clean (111) surface of copper in comparison with amorphous HfO2 bearing 6.7 OH per square nanometer, initial uptake of tetrakis(tert-butoxo)hafnium after the inhibitor pyridine (100 Pa; a layer with a one-molecule gap in each cell wherever it stays), p_precursor = 10 Pa | transition-state theory on optB88-vdW//r²SCAN+rVV10 (no better than guessing on published processes) (remark: r2SCAN+rVV10 missed its lab check on sticking probabilities; first steps on ideal surfaces, not a film's selectivity; one patch of a glass that a learned potential made; this approach missed its lab check on selectivity; uptake on Cu(111) is rough) | lg of the substrate-to-substrate uptake rate ratio, Cu(111) divided by HfO2, T = 150 °C -0.5